DFT results

MgScPt (space group #63) | MACE-MPA-0 (machine-learned potential) (remark: without LO-TO splitting) | maximum zone-center phonon frequency (no LO-TO splitting): 346 cm-1
MgSiPAs (space group #24) | HSE06 hybrid DFT (remark: without LO-TO splitting) | maximum zone-center phonon frequency (no LO-TO splitting): 477 cm-1
TaZr2TiN4 (space group #25) | DFT (PBEsol) (remark: without LO-TO splitting) | maximum zone-center phonon frequency (no LO-TO splitting): 592 cm-1
WZrS2Se2 (space group P3m1), +1.6% biaxial strain in the (0001) plane | GFN1-xTB (tight binding) (remark: doubtful: it relaxed to a cell whose proportions differ from the given one's by over 8%; without LO-TO splitting) | maximum zone-center phonon frequency (no LO-TO splitting): 364 cm-1
Nb2AlC (space group R-3m), +1.5% biaxial strain in the (0001) plane | DFT (PBEsol) (remark: without LO-TO splitting) | maximum zone-center phonon frequency (no LO-TO splitting): 649 cm-1
Cd4SiGeO8 (space group #216), keeping the Zn4SiGeO8 lattice | DFT (PBEsol) (remark: without LO-TO splitting) | maximum zone-center phonon frequency (no LO-TO splitting): 1002 cm-1
PtSnSeS2 (space group #12), (010) in-plane biaxial strain of -2.25%, no out-of-plane cell relaxation | r²SCAN+rVV10 (remark: without LO-TO splitting) | maximum zone-center phonon frequency (no LO-TO splitting): 388 cm-1
SnSi3 (space group P-3m1), at 1.5 GPa | r2SCAN meta-GGA (remark: without LO-TO splitting) | maximum zone-center phonon frequency (no LO-TO splitting): 492 cm-1
Sc2O2Se (space group #164), uniaxial strain ∥ [0001]: -1% | SevenNet-l3i5 (machine-learned potential) (remark: without LO-TO splitting) | maximum zone-center phonon frequency (no LO-TO splitting): 490 cm-1
Na2HfO3 (space group C2/c) | DFT (PBEsol) (remark: without LO-TO splitting) | maximum zone-center phonon frequency (no LO-TO splitting): 711 cm-1
In2AlP2As (space group #119) | GFN1-xTB (tight binding) (remark: without LO-TO splitting) | maximum zone-center phonon frequency (no LO-TO splitting): 364 cm-1
BVO4 (space group #82) | LDA+U (remark: without LO-TO splitting) | maximum zone-center phonon frequency (no LO-TO splitting): 1057 cm-1
Mg2AuCu (space group #123) | PET-OMAD-S (machine-learned potential) (remark: without LO-TO splitting) | maximum zone-center phonon frequency (no LO-TO splitting): 287 cm-1
As2Se3 (space group C2/m), +1.5% uniaxial strain along [100] | PET-OMat-S+D3(BJ) (machine-learned potential) (remark: without LO-TO splitting) | maximum zone-center phonon frequency (no LO-TO splitting): 246 cm-1
Sc2TiRu3Si3 (space group Amm2) | PET-MAD-S 1.6 (machine-learned potential) (remark: without LO-TO splitting) | maximum zone-center phonon frequency (no LO-TO splitting): 399 cm-1
CuSiAsS (space group #160) | r2SCAN meta-GGA (remark: without LO-TO splitting) | maximum zone-center phonon frequency (no LO-TO splitting): 561 cm-1